{"compound": "P on Si's site with added H near the interface of HfO2/SiO2 on Si(001)", "system": "distance from interface 1 2.1 Å, within Si, upper (001) face adjoining SiO2", "method": "DFT-r2SCAN", "remark": "one site in one model; includes a wider rearrangement of the stack; not checked against measurements", "binding energy ΔE_b at E_F − E_V(Si) = 0 (reference: H interstitial 6.5 Å into the Si, positive for a bound state) [eV]": 1.33, "hydrogen binding energy relative to its interstitial position 6.5 Å into the silicon (Fermi energy at the centre of the Si band gap, positive if favourable) [eV]": 2.08, "E_b (relative to H_i at 6.5 Å depth in Si, E_F = E_C of Si, positive if bound) [eV]": 2.12}